Simulation summary

4H-SiC (P63mc), F on C's site, 4H polytype, charge +3, Cs symmetry, atom: the defect's F, with 4 Si as neighbours; HSE06 at r²SCAN's lattice; highest local vibrational mode (LVM) frequency with only this atom allowed to move 252 cm-1
the product complex of the gas-phase reaction MoF6 + Si(NH2)3 → MoF5 + SiF(NH2)3, doublet; second reactant: a molecular model of a K centre, which is a threefold Si with an unpaired electron; surface modeled: silicon nitride; ωB97X-D3(BJ); entropy with respect to the infinitely separated reactants (298 K, 1 bar) -159.6 J/(mol K); r_Mo–N (extra reactant–reactant bond) 2.24 Å; Mayer bond order for the additional inter-reactant Mo-N bond 0.53; Hirshfeld group charge Q of the atoms originating from the first reactant -0.43 e; net spin population on the first reactant fragment 0.98